r2SCAN+rVV10 on rescaled rev-vdW-DF2 geometries predicts that Ge in place of one Ti atom 5.1 Å below the Si/Ti-terminated TiSi(210) surface (axes b < c < a) (remark: the same calculation in rev-vdW-DF2 missed its lab check on pure metals) has a Ge_Ti defect formation energy with chemical potentials from solid Ge and solid Ti of 4.55 eV.

r²SCAN predicts that La on W's site in amorphous WSi2 (mean over sites) (remark: not checked against measurements; a learned potential made the glass) has a substitutional defect formation energy (bulk La and bulk W reservoirs) of 1.30 eV.

r2SCAN+rVV10 on rescaled rev-vdW-DF2 geometries predicts that Rh in place of one Mo atom 5.2 Å below the Mo(111) surface (remark: the same calculation in rev-vdW-DF2 missed its lab check on pure metals) has a Rh_Mo defect formation energy with chemical potentials from solid Rh and solid Mo of 0.71 eV.

PBEsol on r2SCAN geometries gives Be_Zr substitutional defect in amorphous Zr41Si11N48 (mean over sites) (remark: not checked against measurements; a learned potential made the glass) a substitutional defect formation energy (bulk Be and bulk Zr reservoirs) of 2.23 eV.

r²SCAN gives Pd_Ru substitutional defect in amorphous Ru80P20 (mean over sites) (remark: not checked against measurements; a learned potential made the glass) a substitutional defect formation energy (bulk Pd and bulk Ru reservoirs) of 0.15 eV.

RPBE on rescaled rev-vdW-DF2 geometries predicts that substitutional Pd at the Mo site 4.6 Å below the Mo/Si-terminated (110) surface of tetragonal MoSi2 (remark: the same calculation in rev-vdW-DF2 missed its lab check on pure metals) has a Pd_Mo defect formation energy with chemical potentials from solid Pd and solid Mo of 2.06 eV.

RPBE on rescaled rev-vdW-DF2 geometries gives Ag in place of one Ni atom 1.7 Å below the ferromagnetic Ni(100) surface (remark: the same calculation in rev-vdW-DF2 missed its lab check on pure metals) an E_f(Ag_Ni) vs. solid Ag and FM bulk Ni of 1.22 eV and a ΔE_seg (this site minus the equivalent site at 5.2 Å depth) of 0.12 eV.

PBEsol on r2SCAN geometries gives Ti_W substitutional defect in amorphous W39Si23N38 (mean over sites) (remark: not checked against measurements; a learned potential made the glass) a substitutional defect formation energy (bulk Ti and bulk W reservoirs) of -1.99 eV.

rev-vdW-DF2 gives the NiAl(100) slab with one Rh atom substituted at the Ni site 1.4 Å below its Al-terminated surface (remark: this method missed its lab check on pure metals; the clean slab may be magnetic) an E_f(Rh_Ni) vs. solid Rh and FM bulk Ni of -0.72 eV.

BEEF-vdW on rescaled rev-vdW-DF2 geometries gives Ir in place of one Ru atom 4.2 Å below the Al/Ru-terminated RuAl(110) surface (remark: the same calculation in rev-vdW-DF2 missed its lab check on pure metals) an Ir_Ru defect formation energy with chemical potentials from solid Ir and solid Ru of -0.81 eV.

BEEF-vdW on rescaled rev-vdW-DF2 geometries predicts that one substitutional Ir at a first-layer Si site on Si/Ti-terminated TiSi2(131) (C54 structure) (axes a < b < c) (remark: the same calculation in rev-vdW-DF2 missed its lab check on pure metals; metastable, as a structure with a displaced host atom lies lower) has an Ir_Si defect formation energy with chemical potentials from solid Ir and solid Si of 0.51 eV and a ΔE_seg (this site minus the equivalent site at 4.6 Å depth) of -0.52 eV.

RPBE on r2SCAN geometries gives Ti on Ru's site in amorphous Ru46W28N26 (mean over sites) (remark: not checked against measurements; a learned potential made the glass; only 2 sites gave a value) a substitutional defect formation energy (bulk Ti and bulk Ru reservoirs) of -1.91 eV.

r2SCAN+rVV10 on rescaled rev-vdW-DF2 geometries predicts that the Pd_Al defect in the topmost plane of the Al-terminated (110) surface of Al3Ti (remark: the same calculation in rev-vdW-DF2 missed its lab check on pure metals) has a Pd_Al defect formation energy with chemical potentials from solid Pd and solid Al of -0.22 eV and a ΔE_seg (this site minus the equivalent site at 5.4 Å depth) of -0.12 eV.

BEEF-vdW on rescaled rev-vdW-DF2 geometries gives Ni_Ta defect at a depth of 3.3 Å in N-terminated ε-TaN(10-11) (remark: the same calculation in rev-vdW-DF2 missed its lab check on pure metals) a substitution energy relative to bulk Ta and ferromagnetic bulk Ni of 3.06 eV.

RPBE on r2SCAN geometries gives Pt_Ta substitutional defect in amorphous Ru37Ta37N26 (mean over sites) (remark: not checked against measurements; a learned potential made the glass; only 2 sites gave a value) a substitutional defect formation energy (bulk Pt and bulk Ta reservoirs) of 1.76 eV.

RPBE on rescaled rev-vdW-DF2 geometries gives Pd in place of one Ir atom 0.8 Å below the Si-terminated IrSi(011) surface (axes b < a < c) (remark: the same calculation in rev-vdW-DF2 missed its lab check on pure metals) a Pd_Ir defect formation energy with chemical potentials from solid Pd and solid Ir of -0.27 eV and a ΔE_seg (this site minus the equivalent site at 3.5 Å depth) of -0.20 eV.

BEEF-vdW on rescaled rev-vdW-DF2 geometries gives Al/Rh-terminated RhAl(110) with one outermost Al atom replaced by Nb (remark: the same calculation in rev-vdW-DF2 missed its lab check on pure metals) a Nb_Al defect formation energy with chemical potentials from solid Nb and solid Al of 1.55 eV and a ΔE_seg (this site minus the equivalent site at 4.3 Å depth) of -0.30 eV.